First-principles data

hexagonal boron nitride, B vacancy, lattice parameters fixed at measured values, defect charge -1, total spin 1, approximate point group D3h by PBEsol on HSE06 geometries -> integrated spin density summed over all B sites 0.07 electrons, integrated spin density summed over all N sites 1.93 electrons